Calculated properties

Eu$_{2}$CN$_{2}$Cl$_{2}$ in #12, (100) slab, 4.7 Å thick layer | PBEsol | mean nearest-neighbour (NN) spacing 1.978 angstrom | geometric slab thickness excluding atomic radii 3.179 angstrom | min. internuclear distance 1.236 angstrom
InAuCuBi in #156, (11$\bar{2}$0) slab, 6.5 Å thick layer | r2SCAN | mean nearest-neighbour (NN) spacing 2.656 angstrom | geometric slab thickness excluding atomic radii 4.633 angstrom | min. internuclear distance 2.591 angstrom
CdZn3S2Te2 in P3m1, (11-20) surface, 8.3 Å film | HSE06 | mean nearest-neighbour (NN) spacing 2.439 angstrom | geometric slab thickness excluding atomic radii 7.019 angstrom | min. internuclear distance 2.260 angstrom
HfNbCSn in #164, (11$\bar{2}$0) slab, 6.5 Å thick layer | r2SCAN | mean nearest-neighbour (NN) spacing 2.337 angstrom | geometric slab thickness excluding atomic radii 5.157 angstrom | min. internuclear distance 2.096 angstrom
Ta$_{5}$Sn in #65, (010) slab, 20.5 Å thick layer | r2SCAN | mean nearest-neighbour (NN) spacing 2.838 angstrom | geometric slab thickness excluding atomic radii 18.23 angstrom | min. internuclear distance 2.748 angstrom
ordered Hf$_{0.5}$Ti$_{0.5}$Ag in #99, (110) slab, 4.7 Å thick layer | r2SCAN | mean nearest-neighbour (NN) spacing 2.727 angstrom | geometric slab thickness excluding atomic radii 2.845 angstrom | min. internuclear distance 2.697 angstrom
Mo$_{3}$Ru$_{5}$ in #187, (11$\bar{2}$0) slab, 6.8 Å thick layer | r2SCAN | mean nearest-neighbour (NN) spacing 2.570 angstrom | geometric slab thickness excluding atomic radii 5.378 angstrom | min. internuclear distance 2.470 angstrom
HfNiGa in #189, (10$\bar{1}$0) slab, 17.6 Å thick layer | r2SCAN | mean nearest-neighbour (NN) spacing 2.538 angstrom | geometric slab thickness excluding atomic radii 16.29 angstrom | min. internuclear distance 2.443 angstrom
ordered Mg$_{0.2}$Cd$_{0.8}$O in #139, (001) slab, 11.5 Å thick layer | HSE06 | mean nearest-neighbour (NN) spacing 2.239 angstrom | geometric slab thickness excluding atomic radii 9.183 angstrom | min. internuclear distance 2.136 angstrom
TiW2 in I4/mmm, (100) surface, 11.0 Å film | r2SCAN | mean nearest-neighbour (NN) spacing 2.643 angstrom | geometric slab thickness excluding atomic radii 9.601 angstrom | min. internuclear distance 2.500 angstrom
RuCoNi in Pmm2, (010) surface, 12.5 Å film | PBEsol | mean nearest-neighbour (NN) spacing 2.431 angstrom | geometric slab thickness excluding atomic radii 10.65 angstrom | min. internuclear distance 2.373 angstrom
La$_{2}$FeCoCGe$_{2}$ in #8, (010) slab, 8.0 Å thick layer | PBEsol | mean nearest-neighbour (NN) spacing 2.162 angstrom | geometric slab thickness excluding atomic radii 6.210 angstrom | min. internuclear distance 1.718 angstrom